Calculated properties

Formula, Symmetry, Case, Functional, Remark, Result
AgMn3Zn2, Cmmm, -, r²SCAN, -, volume 15.1 Å³ per atom
CoNbSe4, P-6m2, -, rev-vdW-DF2, -, density of states within about 0.2 eV of the Fermi level 0.759 states/eV per atom
Br2N2NbY, -, ultrathin sheet, HSE, doubtful, ionization energy 7.37 eV
ordered Ga2P0.5Sb0.5Bi, I-42m, -, PBE+D3, without LO-TO splitting, highest zone-center phonon 321 cm⁻¹
Na2CO3, C2/m, +2% uniaxial strain along [001], HSE06@PBE, -, calculated smallest direct gap 5.863 eV
Ba2NbO6Zr, P4/mmm, -, MACE-MPA-0 (machine-learned potential), -, shear modulus (Hill average) 76.99 GPa; Young's modulus (Hill average) 197.5 GPa; elastic constant C11 284.8 GPa; elastic constant C12 84.89 GPa; elastic constant C13 86.01 GPa; elastic constant C33 279.1 GPa
NbO4Ti, I-4m2, +1.6% (001) biaxial strain, GGA-PBE, -, lattice constant a 3.988 Å; lattice constant c 9.560 Å; density 4.473 g/cm³; mean distance to the nearest neighbour 2.017 Å; shortest distance from Nb to its first shell of neighbours 2.011 Å; longest distance from Nb to its first shell of neighbours 2.027 Å
ordered Sc0.5Ga0.5N, Cm, -2.25% (001) biaxial strain, LDA, doubtful, electron effective mass 0.71 electron masses